Calculated properties

DFT-LDA run on B2 RuSc finished: density of states within about 0.2 eV of the Fermi level = 0.846 states/eV per atom, mean Fermi velocity = 5.545 10⁵ m/s
DFT (PBEsol) run on YCu (space group Pm-3m) finished: density of states within about 0.2 eV of the Fermi level = 0.578 states/eV per atom, mean Fermi velocity = 5.888 10⁵ m/s, Drude plasma energy (mean over directions) = 5.269 eV, resistivity times mean free path, ρλ (mean over directions) = 11.03 10⁻¹⁶ Ω m²
DFT (PBEsol) run on TiZrTe4, sheet, +2.4% biaxial strain in its plane (remark: doubtful; without LO-TO splitting) finished: highest zone-center phonon = 244 cm-1
DFT (PBEsol) run on EuGeP2 (space group #156) finished: lattice constant a = 4.032 Å, lattice constant c = 7.479 Å, density = 4.519 g/cm³, mean distance to the nearest neighbour = 2.429 Å